DFT results

SnCu2Cs2Te4 in C222 by DFT-PBEsol (remark: doubtful: the gap is so narrow that the bands may be crossed or inverted) => calculated smallest direct gap 0.016 eV
SbAl4PAs4 in Imm2, at 6 GPa by mBEEF => density of states within about 0.2 eV of the Fermi level 0.262 states/eV per atom
tricobalt boride in I-42m by MACE-MPA-0 (machine-learned potential) => formation energy -0.16 eV per atom
silicon(IV) fluoride in C2/c by mBEEF => mean electron effective mass 0.65 electron masses
AlCu5Pt in R3m by DFT-HSE06 => volume 13.1 Å³ per atom
C5H12O4 in I-4, at 6 GPa by r²SCAN+D3(BJ) => mean electron effective mass 0.80 electron masses
TiCo4Al5 in P4/mmm by OFR2 => density of states within about 0.2 eV of the Fermi level 0.441 states/eV per atom
MgTi2TaO6 in R3, -0.8% biaxial strain in the (0001) plane by DFT-r2SCAN => lattice constant a 5.120 Å, lattice constant c 13.95 Å, density 6.241 g/cm³, mean distance to the nearest neighbour 2.008 Å, shortest distance from O to its first shell of neighbours 1.974 Å, longest distance from O to its first shell of neighbours 2.132 Å
Pt3Si in C2/m by r²SCAN-L => density of states within about 0.2 eV of the Fermi level 0.208 states/eV per atom
CdCaPH in P63mc, -2% biaxial strain in the (0001) plane by PET-OMat-S (machine-learned potential) => energy relative to the unstrained cell 5.175 meV/atom, mean in-plane stress, positive in tension -2.188 GPa
RuNaO3 in P21/m by SevenNet-0 (machine-learned potential) (remark: without LO-TO splitting) => highest zone-center phonon frequency 819 cm⁻¹
arsenic monoselenide in Cmc21, at 4.5 GPa by vdW-DF-C09 => density of states within about 0.4 eV of the Fermi level 0.381 states/eV per atom
Au5Pt3 in Cmmm by DFT-r2SCAN => volume 16.7 Å³ per atom
TaCoP in Pnma by DFT-r2SCAN => density of states within about 0.4 eV of the Fermi level 0.646 states/eV per atom
Co4W in I4/m by r²SCAN+rVV10 => density of states within about 0.2 eV of the Fermi level 0.737 states/eV per atom, spin polarisation near the Fermi level -67.20 %, largest spin moment on one atom 1.473 μB
Co4HfGe6 in I-42m, +0.5% uniaxial strain along [110] by DFT (LDA) => density of states within about 0.4 eV of the Fermi level 0.520 states/eV per atom